## amorphous Ga-Zn oxide (Ga:Zn = 1:1), O atom (bonded to 1 Ga and 3 Zn; 3.03 Å from the defect) at interstitial H (charge +1; as a hydroxyl; nearest metals Ga at 2.4 Å, Ga at 2.5 Å, Zn at 2.8 Å, Zn at 2.8 Å and Ga at 3.0 Å)
HSE06 on r2SCAN geometries results
remark: such values missed their lab check; a learned potential made the glass
¹⁷O quadrupolar coupling constant C_Q: -2.88 MHz

## a-InGaZnO₄ obtained at a quenching rate of 3 K ps⁻¹, O atom (bonded to 1 In and 2 Ga at 1.83 to 2.13 Å), melt-quench model no. 6, without defects
HSE06 on r2SCAN geometries results
remark: such values missed their lab check; a learned potential made the glass
¹⁷O quadrupolar coupling constant C_Q: 5.00 MHz

## amorphous In-Zn oxide (In:Zn = 1:5), O atom (bonded to 4 Zn; 3.32 Å from the defect) at interstitial H (charge -1; as H on metal; nearest metals Zn at 1.7 Å, Zn at 1.7 Å, Zn at 1.9 Å, Zn at 3.1 Å and Zn at 3.2 Å)
HSE06 on r2SCAN geometries results
remark: such values missed their lab check; a learned potential made the glass; usually not the lowest form at this charge
¹⁷O quadrupolar coupling constant C_Q: 2.81 MHz

## amorphous oxide with a metal composition of In:Ga:Zn = 2:1:1, O atom (bonded to 3 In and 1 Zn; 3.48 Å from the defect) at an O vacancy with one H 2.1 Å away (charge -1; as H on metal; the missing O was bonded to 2 In and 1 Ga; the metals nearest to the vacant site are Ga at 1.5 Å, In at 1.7 Å, In at 2.3 Å, Ga at 3.8 Å and In at 3.9 Å)
LAK on r2SCAN geometries results
remark: such values missed their lab check; a learned potential made the glass; metals trap two of the electrons, and in HSE06 such forms are almost never as stable as charge +1
¹⁷O quadrupolar coupling constant C_Q: -1.91 MHz

## amorphous oxide with a metal composition of In:Ga:Zn = 1:4:1, O atom (bonded to 1 In and 2 Ga; 3.26 Å from the defect) at interstitial H (charge -1; as a hydroxyl; nearest metals Ga at 2.4 Å, Zn at 2.4 Å, Ga at 2.5 Å, Ga at 2.5 Å and In at 2.8 Å)
LAK on r2SCAN geometries results
remark: such values missed their lab check; a learned potential made the glass; metals trap two of the electrons, and in HSE06 such forms are almost never as stable as charge +1
¹⁷O quadrupolar coupling constant C_Q: 3.95 MHz

## amorphous oxide with a metal composition of In:Ga:Zn = 2:3:1, O atom (bonded to 1 In, 1 Ga and 1 Zn; 2.83 Å from the defect) at interstitial H (charge -1; as H on metal; nearest metals Ga at 1.7 Å, Zn at 1.7 Å, Ga at 2.5 Å, In at 3.5 Å and In at 3.6 Å)
LAK on r2SCAN geometries results
remark: such values missed their lab check; a learned potential made the glass; usually not the lowest form at this charge; includes a lasting rearrangement of the glass
¹⁷O quadrupolar coupling constant C_Q: -5.58 MHz

## amorphous GaZnO_x (Ga/Zn = 2/1), O atom (bonded to 3 Ga; 2.47 Å from the defect) at interstitial H (charge -1; as a hydroxyl; nearest metals Ga at 2.4 Å, Zn at 2.5 Å, Zn at 3.1 Å, Ga at 3.1 Å and Zn at 3.2 Å)
r²SCAN results
remark: such values missed their lab check; a learned potential made the glass; it may ionize in a larger cell; metals trap two of the electrons
¹⁷O quadrupolar coupling constant C_Q: 5.85 MHz
quadrupolar asymmetry parameter ηQ: 0.43

## amorphous GaZnO_x (Ga/Zn = 5/1), O atom (bonded to 3 Ga at 1.87 to 1.91 Å), melt-quench model no. 4, without defects
r²SCAN results
remark: such values missed their lab check; a learned potential made the glass
¹⁷O quadrupolar coupling constant C_Q: 5.66 MHz
quadrupolar asymmetry parameter ηQ: 0.38